Computed values

Calculations on Mg$_{3}$Zn$_{2}$S$_{2}$SeTe$_{2}$ (space group #8) with PBEsol+D3(BJ) yield an energy of mixing from Zn5S2SeTe2 and Mg5S2SeTe2 in the Cm structure of 30.15 meV/atom.